Computed values

I-AuBr | r²SCAN+D3(BJ) | electron band mass: 0.20 m0
SnCP2H5I3 in Amm2, No. 38 | PBE+D3(BJ) | electron band mass: 0.28 m0